DFT results

DFT-r2SCAN run on Cu2K2S4Ti [No. 132] finished: shortest Ti–S bond length = 2.27 Å, shortest Cu–S bond length = 2.34 Å, shortest K–S bond length = 3.37 Å
DFT-r2SCAN run on Sc2Zr2Ag [I4/mmm] finished: interband contribution to ε2 at 0.5 eV = 62, interband contribution to ε2 at 0.75 eV = 66, interband contribution to ε2 at 1 eV = 43, interband contribution to ε2 at 1.25 eV = 33, interband contribution to ε2 at 1.5 eV = 23, interband contribution to ε2 at 2 eV = 14
DFT-r2SCAN run on Rb2Pt(OH)6 [R-3] finished: H 1s orbital occupancy per atom = 0.3, barycentre of the filled part of the H 1s band referenced to the valence band edge Ev = -6.15 eV
r²SCAN+rVV10 run on AgLaSnTe3 [No. 63] finished: average Bader charge of Ag = -0.05 e, average Bader charge of La = 1.69 e, average Bader charge of Sn = 0.82 e, average Bader charge of Te = -0.82 e